Task: estimate the DFT-HSE06 result for the B–vacancy complex (B(Mg)–V(O)) in MgO (magnesium monoxide) (charge 0, spin 1/2, about Cs symmetry, nucleus: Mg with 5 O at 2.04 to 2.11 Å, 3.9 Å from the atom with the most spin).
Answer: C_Q(²⁵Mg) 2.34 MHz, quadrupolar asymmetry parameter η_Q 0.01, ∫(ρ↑ − ρ↓) dV over the atom's Voronoi cell 0.112 electrons, s-projected spin magnetization within the atom's PAW sphere 0.011 electrons, integrated p spin density inside the atomic PAW sphere 0.010 electrons and d-orbital spin population in the atom's PAW sphere 0.003 electrons